BaPt4Si4 (I4/m) by BLYP (remark: doubtful: it includes the strain energy of another functional's geometry) -> formation energy -0.69 eV per atom
La2Cu2Ga (P4/mbm) by optB86b-vdW (remark: doubtful: it includes the strain energy of another functional's geometry) -> formation energy -0.33 eV per atom
Nb2TiSe6 (C2/m) by MS-PBEl (remark: doubtful: it includes the strain energy of another functional's geometry) -> formation energy -0.88 eV per atom
PdAuCuSn2 (P3m1) by N12 (remark: doubtful: it includes the strain energy of another functional's geometry) -> formation energy -0.27 eV per atom
RuNi3Al4 (P4/mmm) by DFT (PBEsol) -> formation energy -0.67 eV per atom
Al2Ga2TeSeS2 (Cm) by PET-OMAD-S+D3(BJ) (machine-learned potential) -> formation energy -0.57 eV per atom
Hf2SiAsTe2 (P-4m2) by rVV10 -> formation energy -0.63 eV per atom
Ag8CuSn2 (C2/m) by hybrid DFT (HSE06) -> formation energy 0.00 eV per atom
FeMo5Co (Amm2) by DFT (r2SCAN) -> formation energy 0.17 eV per atom
double perovskite LiLa2NbO6 by DFT (PBEsol) -> formation energy -3.12 eV per atom
Y3PdCu2 (P4/mmm) by rVV10 (remark: doubtful: it includes the strain energy of another functional's geometry) -> formation energy -0.47 eV per atom
Ba4Zn2PNAs2 (Pm) by DFT (PBEsol) -> formation energy -0.83 eV per atom
BaGeAs2 (I-42d) by DFT (LDA) (remark: doubtful: it includes the strain energy of another functional's geometry) -> formation energy -0.56 eV per atom
HfZr2Cr2N5 (C2/m) by hybrid DFT (HSE06) (remark: doubtful: it includes the strain energy of another functional's geometry) -> formation energy -1.31 eV per atom
EuTiO3Cl (C2/m) by DFT (PBEsol) -> formation energy -2.93 eV per atom
ZrCoC (P-62m) by DFT (r2SCAN) -> formation energy -0.37 eV per atom
Be2ZnTe3 (Cc) by DFT (r2SCAN) -> formation energy -0.49 eV per atom
TlGaS2 (I222) by MACE-MPA-0 (machine-learned potential) -> formation energy -0.33 eV per atom
TiNbSi4 (C2/m) by DFT (r2SCAN) -> formation energy -0.47 eV per atom
NbMoWSSe5 (Cm) by PET-OMAD-S (machine-learned potential) (remark: doubtful: it includes the strain energy of another functional's geometry) -> formation energy -0.79 eV per atom
Ta6PdRhPt4 (I4/mmm) by DFT (PBEsol) -> formation energy -0.58 eV per atom
CaPdNiP2 (I-4m2) by DFT (r2SCAN) -> formation energy -0.88 eV per atom
CaNi4Sn6 (I-42m) by optB88-vdW (remark: doubtful: it includes the strain energy of another functional's geometry) -> formation energy -0.18 eV per atom
SnGe4S4Te (R3m) by hybrid DFT (HSE06) (remark: doubtful: it includes the strain energy of another functional's geometry) -> formation energy -0.11 eV per atom